We ran r2SCAN on LaMgSi (lanthanum magnesium silicide) [I4/mmm] and found that its mean imaginary dielectric constant ε₂ due to interband transitions at wavelengths of 800 to 2500 nm is 24.
We ran r2SCAN on NbPd5Pt6 intermetallic [Immm] and found that its mean imaginary dielectric constant ε₂ due to interband transitions at wavelengths of 800 to 2500 nm is 72.
We ran r2SCAN on Sr2NiSn3 intermetallic [Fmmm] and found that its mean imaginary dielectric constant ε₂ due to interband transitions at wavelengths of 800 to 2500 nm is 18.
We ran r2SCAN on YPd2B (yttrium palladium boride) [P6_222] and found that its mean imaginary dielectric constant ε₂ due to interband transitions at wavelengths of 800 to 2500 nm is 37.
We ran r2SCAN on Hf4MnIn3 intermetallic [P4/mmm] and found that its mean imaginary dielectric constant ε₂ due to interband transitions at wavelengths of 800 to 2500 nm is 32.
We ran r2SCAN on TaIr2Cu intermetallic [I4/mmm] and found that its mean imaginary dielectric constant ε₂ due to interband transitions at wavelengths of 800 to 2500 nm is 33.
We ran r2SCAN on MgPt9Sn2 intermetallic [P4/mmm] and found that its mean imaginary dielectric constant ε₂ due to interband transitions at wavelengths of 800 to 2500 nm is 30.
We ran r²SCAN+rVV10 on KAg2Sb2 (potassium silver antimonide) [C2/m] and found that its mean imaginary dielectric constant ε₂ due to interband transitions at wavelengths of 800 to 2500 nm is 6.1.
When V5W2Ir intermetallic [I4/mmm] is calculated with r2SCAN, the mean imaginary dielectric constant ε₂ due to interband transitions at wavelengths of 800 to 2500 nm is 55.
We ran r2SCAN on TaIrZn intermetallic [Cmcm] and found that its mean imaginary dielectric constant ε₂ due to interband transitions at wavelengths of 800 to 2500 nm is 23.
We ran r2SCAN on Hf2MnAg intermetallic [P4/mmm] and found that its mean imaginary dielectric constant ε₂ due to interband transitions at wavelengths of 800 to 2500 nm is 27.
We ran r2SCAN on BaAuSn2Ge [I4mm] and found that its mean imaginary dielectric constant ε₂ due to interband transitions at wavelengths of 800 to 2500 nm is 28.
We ran r2SCAN on Ba2ZnGe2 (barium zinc germanide) [C2/m] and found that its mean imaginary dielectric constant ε₂ due to interband transitions at wavelengths of 800 to 2500 nm is 16.
We ran r2SCAN on InV4GeN2 [P-6m2] and found that its mean imaginary dielectric constant ε₂ due to interband transitions at wavelengths of 800 to 2500 nm is 41.
We ran r2SCAN on TbReB4 (terbium rhenium boride) [Pbam] and found that its mean imaginary dielectric constant ε₂ due to interband transitions at wavelengths of 800 to 2500 nm is 21.
We ran r2SCAN on La2MgCu4Si3 (lanthanum magnesium copper silicide) [P-4m2] and found that its mean imaginary dielectric constant ε₂ due to interband transitions at wavelengths of 800 to 2500 nm is 28.
When HfZrP2S2 [Imm2] is calculated with r2SCAN, the mean imaginary dielectric constant ε₂ due to interband transitions at wavelengths of 800 to 2500 nm is 7.2.
When Hf3ZrRu2 [P4/mmm] is calculated with r2SCAN, the mean imaginary dielectric constant ε₂ due to interband transitions at wavelengths of 800 to 2500 nm is 35.
When Pd2Pt3Ag intermetallic [P-3m1] is calculated with r2SCAN, the mean imaginary dielectric constant ε₂ due to interband transitions at wavelengths of 800 to 2500 nm is 53.
When ScRh2Ge [P4/mmm] is calculated with r2SCAN, the mean imaginary dielectric constant ε₂ due to interband transitions at wavelengths of 800 to 2500 nm is 27.
We ran r2SCAN on MnFe6P4 (manganese iron phosphide) [P-6m2] and found that its mean imaginary dielectric constant ε₂ due to interband transitions at wavelengths of 800 to 2500 nm is 37.
When Ca2Rh5GaB2 (calcium rhodium gallium boride) [P4/mbm] is calculated with r2SCAN, the mean imaginary dielectric constant ε₂ due to interband transitions at wavelengths of 800 to 2500 nm is 30.
We ran r2SCAN on TiHg intermetallic [P4/mmm] and found that its mean imaginary dielectric constant ε₂ due to interband transitions at wavelengths of 800 to 2500 nm is 20.
When MgRhGa [I4mm] is calculated with r2SCAN, the mean imaginary dielectric constant ε₂ due to interband transitions at wavelengths of 800 to 2500 nm is 19.